Computed values

According to DD-r2SCAN, a gallium-on-arsenic antisite in GaAs (lowest-energy structure taken separately for each charge) has a lowest principal elastic dipole moment at charge -1 and EF = Ev (positive sign: defect expands the lattice) of -1.8 eV, an intermediate principal component of the defect elastic dipole in charge state -1, Fermi energy at the valence-band maximum, positive for a defect that expands the host of 4.2 eV and a P_max(q = -1, EF = E_VBM), largest eigenvalue of the elastic dipole tensor (positive = expansion) of 4.2 eV.

According to r2SCAN+rVV10, the reaction AlMe3 → AlMe2* + Me* (dissociative adsorption) on clean Pd(111) (surface supercell of 1.05 nm²) (remark: r2SCAN+rVV10's magnetism here may be an artefact) has a transition-state interatomic distance of the Al–C bond broken in the reaction of 2.96 Å and a lower-bound estimate of the transition structure's imaginary frequency of 88 1/cm.

At the r2SCAN+rVV10 level, a gain peak (mostly the antisymmetric C-H stretch of CH3 bonded to C) in the infrared difference spectrum (after less before, reacting groups only, field normal to the surface, 20 cm-1 line width) of the step Si-H* + Hf(NEt2)4 → Si-Hf(NEt2)3* + HNEt2 on H-passivated Si(100)-2×1 surface made up of H–Si–Si–H dimers (simulation cell of 1.2 nm²) (remark: not checked against measurements; the product may have lower forms) shows an IR intensity gain per cell, expressed as a single line of equal peak height of 32 km/mol.

According to LAK on r2SCAN geometries, an In atom (neighbours O at 2.09, 2.10, 2.28 and 2.29 Å; H at 1.91 Å; nearest metal Ga at 3.19 Å; 1.91 Å from the defect) at an O vacancy holding one H (charge +1; as H on metal; the missing O was bonded to 4 In; nearest metals In at 2.1 Å, In at 2.2 Å, In at 2.6 Å, In at 2.6 Å and In at 3.7 Å) in amorphous multicomponent oxide with In, Ga and Zn cations in a mole ratio of 3:1:1 (remark: such values missed their lab check, which had only other elements; a learned potential made the glass) has a ¹¹⁵In C_Q of -272 MHz and a quadrupolar asymmetry parameter ηQ of 0.77.

At the DFT (r2SCAN) level, Ge on In's site in InAl3As4 (space group P-43m) (an ordered alloy) shows a Bader charge of the Ge atom in charge state +1 of 0.55 e.

According to HSE06 on r2SCAN geometries, an O atom (bonded to 1 In and 4 Zn at 1.96 to 2.60 Å) in amorphous multicomponent oxide with In, Ga and Zn cations in a mole ratio of 1:3:6 (non-defective cell, melt-quench realization 5) (remark: such values missed their lab check; a learned potential made the glass) has a ¹⁷O quadrupolar coupling constant C_Q of 1.36 MHz.

According to RPBE at r2SCAN's lattice, the complex formed by a substitutional sulfur impurity at the nitrogen site and a substitutional oxygen impurity at the nitrogen site in AlN (charge 0, C1 symmetry, local vibrational mode: the only one, in a phonon gap) (remark: its lab check passed, but had no case like this) has a harmonic frequency of 593 1/cm.

According to harmonic transition-state theory on rev-vdW-DF2, Si loss from SiCH₃* to give CH₃* and Si* on Si/Ti-terminated Ti₅Si₃(0001) (remark: this method missed its lab check on barriers; the program warned about an electronic state; the barrier may be too low, as DFT didn't follow the whole path) has a base-10 logarithm of the forward reaction rate constant in s⁻¹ at 200 °C of 2.1, a base-10 logarithm of the forward reaction rate constant in s⁻¹ at 300 °C of 4.1, a base-10 logarithm of the forward reaction rate constant in s⁻¹ at 400 °C of 5.5 and a common logarithm of the rate constant of the back reaction in s⁻¹ per site, at 300 °C and unit coverages of -0.6.

At the HSE06 on r2SCAN geometries level, an O atom (bonded to 2 In, 1 Ga and 1 Zn; 3.32 Å from the defect) at interstitial H (charge +1; as a hydroxyl; nearest metals Zn at 2.4 Å, Zn at 2.4 Å, In at 2.5 Å, In at 2.6 Å and Ga at 2.7 Å) in amorphous multicomponent oxide with In, Ga and Zn cations in a mole ratio of 2:1:2 (remark: such values missed their lab check; a learned potential made the glass) shows a ¹⁷O quadrupolar coupling constant C_Q of 4.01 MHz.

According to RPBE on rescaled r2SCAN geometries, interstitial C paired with interstitial N in cubic Rh (space group Fm-3m, no. 225) (supercell of 108 sites, d(C–N) = 2.88 Å, 2 host neighbors in common, CN(C–Rh) = 6, CN(N–Rh) = 6) (remark: not checked against measurements) has an Eb (positive if bound) of -0.201 eV.

According to optB86b-vdW on r2SCAN geometries, a substitutional scandium impurity at the ruthenium site in tetragonal Ru₂Al₃ (space group I4/mmm, no. 139) (remark: not checked against measurements) has a dissolution energy of Sc with elemental bulk Sc and Ru as reference states of 1.19 eV.

At the DFT (r2SCAN) level, (100) cleavage through a layer of substitutional Ca on Cu sites in cubic Cu (space group Fm-3m, no. 225) (3.92 Ca atoms/nm² (1 per 4 primitive surface cells), charge-neutral supercell, cleaved between atomic layers 1.79 Å apart) (remark: not checked against measurements) shows a relaxed cleavage energy (sum over both faces) of 1.796 J m⁻².

At the DFT (r2SCAN) level, an extra N atom in amorphous W4N (mean over cells) (remark: not checked against measurements; the glass itself settled at a site, which makes this unsure; a learned potential made the glass) shows a ZPE correction to Es at the most stable site from N₂ gas of 0.03 eV.

According to HSE06 (partly with r2SCAN force constants) + T-matrix and Boltzmann transport, a substitutional barium impurity in diamond (C) (charge state +2, 2 unpaired electrons, free-carrier scattering neglected, defect concentration 1 × 10²⁰ cm⁻³) (remark: the same calculation in r2SCAN missed its lab check on dopants that give free carriers; leaves out scattering by the defect's spin or reorientation; from a small supercell, whose images affect the defect strongly) has a κ_lat(200 K) of 472 W m⁻¹ K⁻¹, a κ_lat(400 K) of 397 W m⁻¹ K⁻¹ and a κ_lat(600 K) of 371 W m⁻¹ K⁻¹.

At the LAK on r2SCAN geometries level, an O atom (bonded to 1 Ga and 2 Zn; 2.60 Å from the defect) at interstitial H (charge -1; as H on metal; nearest metals Zn at 1.6 Å, Zn at 2.0 Å, Zn at 3.2 Å, Ga at 3.2 Å and Zn at 3.5 Å) in amorphous Ga-Zn oxide (Ga:Zn = 1:1) (remark: such values missed their lab check; a learned potential made the glass; usually not the lowest form at this charge) shows a ¹⁷O quadrupolar coupling constant C_Q of 4.96 MHz.

At the DD-PBE0 on HSE06 geometries level, the complex formed by a substitutional silicon impurity at the boron site and a substitutional beryllium impurity at the boron site in h-BN (at the measured lattice, charge -1, spin 1/2, about C1 symmetry, nucleus: N with 2 B at 1.42 to 1.43 Å and 1 Si at 1.70 Å, 1.7 Å from the atom with the most spin) (remark: this charge is never the stable one) shows a ¹⁴N Fermi contact hyperfine constant of 20.6 MHz, an axial part b of the ¹⁴N hyperfine interaction (A∥ = a_iso + 2b) of 2.67 MHz, an e²Qq/h (¹⁴N) of -1.10 MHz and an atomic spin population (Voronoi partitioning) of 0.052 electrons.

At the DFT (r2SCAN) level, the complex formed by the oxygen vacancy and a substitutional sodium impurity at the zinc site in ZnO (charge state +1, C1 symmetry, close to Cs) shows a mean separation of the defect's sodium atom from 3 neighbouring oxygen atoms of 2.176 Å and a net spin magnetic moment of 0 μB.

According to PBE0-D3(BJ)/SMD//B3LYP-D4 with no outer waters, the aqueous conversion of [Co(C2H5O7P2)(H2O)3] (octahedral, quintet, ligand bound by 1 alcohol O and 2 phosphoryl O, protonated at phosphoryl O ×2) to [Co(C2H5O7P2)(H2O)3] (octahedral, singlet, ligand bound by 1 alcohol O and 2 phosphoryl O, protonated at phosphoryl O ×2) (ligand, in any protonation state: 1-hydroxyethane-1,1-diphosphonate) (remark: not checked against measurements; a ligand is largely a radical, so the oxidation state is only formal) has a Gibbs energy change under standard-state conditions at 25 °C of 38.0 kJ mol⁻¹.

According to r2SCAN+rVV10//rev-vdW-DF2, atomic F adsorbed on Si-terminated tetragonal MoSi2(112) precovered with 16.9 F per nm² (1.24 nm² cell) (remark: the same calculation in rev-vdW-DF2 missed its lab check on clean surfaces; the surface itself rearranges; the layer has a lower arrangement that the search missed; may include a further rebuilding of the surface) has an Ead (negative = bound) of -4.52 eV and a change in adsorption energy relative to the clean surface (positive = weaker binding) of 1.03 eV.

According to DFT (r2SCAN), an extra Re atom in amorphous Ta50N32O18 (relaxed from the largest voids, mean over sites) (remark: a learned potential made the glass) has a Bader charge of Re at the saddle point of the lowest-barrier hop of 0.07 e, a Re Bader volume in the transition state for the lowest-barrier migration hop of 18.8 Å^3, a magnetic moment of Re at the easiest hop's saddle of 0 μB and a closest-atom distance from Re at the transition state of the lowest-barrier diffusion hop of 2.06 Å.

At the HSE06 ΔSCF level, an O atom (bonded to 3 Si at 1.78 to 1.82 Å; 4.5 Å from the defect's centre; 5.6 Å into the amorphous SiO2 from the interface) at an O vacancy (charge +2; 4.3 Å into the amorphous SiO2 from the interface) in a stack of GaN(1-100)–SiO₂ interface structure (remark: atoms' shifts narrowly missed their lab check; one small model of the interface; not converged with the cell's size) shows a change in the same atom's O 1s binding energy on introducing the defect of 3.01 eV.

At the PBEsol ΔSCF on r2SCAN+rVV10 geometries level, a surface O atom (bonded to Si, and to Ge of the adsorbate; 0.3 Å below the adsorbate-free surface's top heavy atom; one of 2 alike) beside the adsorbed product of the step O-H* + O-GeI3* → (O)2GeI2* + HI (earlier: GeI4 binds at O-H and loses I as HI) on am-SiO₂ with a surface OH concentration of 4.1 per nm² (surface coverage 0.69 nm⁻²) (remark: its lab check passed, but had no case like this; one small patch, and a learned potential made the glass; the surface is metastable, as it has a lower form; the product may have lower forms) shows an O 1s binding energy (referenced to the vacuum level of the adsorbate-free surface, calibrated to one measured line) of 537.86 eV and an O 1s chemical shift referenced to the substrate's own O 1s line of -0.30 eV.

At the DFT (LDA) level, (La, Nb):ZrO₂, antipolar orthorhombic Pbca, La/(all cations) = 6.25%, Nb/(all cations) = 6.25% (epitaxially strained to the (001) plane of the polar phase at 0% biaxial strain, in its own lowest-energy orientation, single Zr₂₈La₂Nb₂O₆₄ SQS) (remark: not checked against measurements) shows a ΔE vs. polar Pca21 film of -11.5 meV per formula unit.

At the RPBE on rescaled rev-vdW-DF2 geometries level, the Al-terminated NiAl(100) slab with one In atom substituted for Al in its uppermost atomic plane (remark: the same calculation in rev-vdW-DF2 missed its lab check on pure metals; run without spin, though it may be magnetic) shows a segregation energy relative to the equivalent site 5.7 Å below the surface (negative if this site is favored) of -1.62 eV.

At the DFT (r2SCAN) level, an O atom (bonded to 1 In, 1 Ga and 1 Zn at 1.79 to 2.09 Å) in amorphous multicomponent oxide with In, Ga and Zn cations in a mole ratio of 1:4:1 (non-defective cell, melt-quench realization 7) (remark: such values missed their lab check; a learned potential made the glass) shows a ¹⁷O quadrupolar coupling constant C_Q of -4.94 MHz and a quadrupolar asymmetry parameter ηQ of 0.82.

At the DFT (r2SCAN) level, a Si3≡Si• dangling bond near the HfSiO₄/Si(001) interface (0.6 Å into the Si from interface 1, the upper (001) face of Si against HfSiO4, total charge +1, reaction: Si-H → bare Si + H in a nearby bond) (remark: one path at one site in one model; only H's modes are counted; the same calculation in HSE06 missed its lab check) shows a ZPE correction to the forward barrier (H) of -0.071 eV, a ZPE correction to the forward barrier (D) of -0.050 eV, a zero-point shift of the backward barrier, protium of -0.063 eV, a ZPVE correction to the reverse reaction barrier with D of -0.045 eV, a zero-point energy correction to the reaction energy, with hydrogen of -0.008 eV and a difference in zero-point energy between products and reactants, with deuterium of -0.005 eV.

According to harmonic transition-state theory on optB88-vdW//rev-vdW-DF2, the reaction Ru(CH2CHCHCH2)(PhEt)* → Ru(CH2CHCCH2)(PhEt)* + H* on Ru(10-15) precovered with 5.9 CO per nm² (1.69 nm² cell, PhEt: ethylbenzene) (remark: the same calculation in rev-vdW-DF2 missed its lab check on clean surfaces' barriers; an adsorbed state may be short-lived; may be too fast, as any rise to the separated fragments isn't counted) has a base-10 logarithm of the forward reaction rate constant in s⁻¹ at 200 °C of 6.0, a base-10 logarithm of the forward reaction rate constant in s⁻¹ at 300 °C of 7.2 and a base-10 logarithm of the forward reaction rate constant in s⁻¹ at 400 °C of 8.0.

At the DFT (r2SCAN) level, an In atom (bonded to 6 O; 3.97 Å from the defect) at an O vacancy (charge +2; the missing O was bonded to 2 Ga and 2 Zn; nearest metals Ga at 2.1 Å, Zn at 2.2 Å, Zn at 2.5 Å, Ga at 2.6 Å and Ga at 3.4 Å) in amorphous multicomponent oxide with In, Ga and Zn cations in a mole ratio of 1:2:1 (remark: not checked against measurements; a learned potential made the glass; without the cell's charged background, about 0.2 eV higher per unit of positive charge; with the core hole its sign may differ) shows an initial-state ΔBE(In 1s) vs. the In mean in the defect-free film of -0.11 eV and an initial-state ΔBE(In 1s) vs. the same atom without the defect of 0.17 eV.

At the hybrid DFT (HSE06) level, a substitutional vanadium impurity at the zirconium site in m-ZrO₂ (total magnetization (μB): 1 for q = +2, 0 for q = +1) (remark: the same atoms are lower as another defect; the host itself traps this carrier about as well) shows a (2+/1+) double donor level above the valence band of 0.43 eV and a (2+/1+) double donor level below the conduction band of 4.86 eV.

At the r2SCAN with half a core hole level, an O atom (neighbours Ga at 1.91 Å (which has 5 O), In at 2.07 Å (5 O), In at 2.12 Å (5 O); 2.42 Å from the defect) at an O vacancy (charge +2; the missing O was bonded to 3 In and 1 Zn; nearest metals In at 2.2 Å, In at 2.3 Å, In at 2.6 Å, Zn at 2.7 Å and Ga at 3.1 Å) in a-InGaZnO₄ (cooling rate 3 K/ps) (1 eV smearing, energy calibration from the experimental ZnO peak position) (remark: such values missed their lab check; a learned potential made the glass) shows an O K-edge XANES onset energy at σ = 0.25 Mb of 531.29 eV, an O K-edge XAS centroid (528–548 eV) of 538.60 eV, an oxygen K-edge absorption peak energy (1st of 5 peaks) of 532.5 eV, a hν at the 2nd of 5 O K-edge absorption maxima of 534.7 eV, an O K-edge absorption peak energy (3rd of 5 peaks) of 536.5 eV and an O K-edge NEXAFS peak position (4th of 5) of 539.1 eV.

At the hybrid DFT (HSE06) level, Cl adatom on a freestanding SnO monolayer (remark: not checked against measurements) shows a binding energy of the free neutral atom to the sheet (positive if bound) of 1.84 eV.

According to r2SCAN + Landauer transport, the carbon-containing [1-10] symmetric tilt boundary Σ11(332) in bcc tungsten (interstitial site, solute coverage 4.25 atoms/nm²) (remark: this method missed its lab check on pure metals' clean boundaries; the functionals differ widely on the added resistance; may not be converged) has an impurity-induced excess boundary resistance (resistance × area) of -0.12 fΩ m², a RA of 1.63 fΩ m², a mean electron reflectivity of 57.7 % and an area-normalized Landauer conductance of 0.3546 ×10¹⁵ S/m².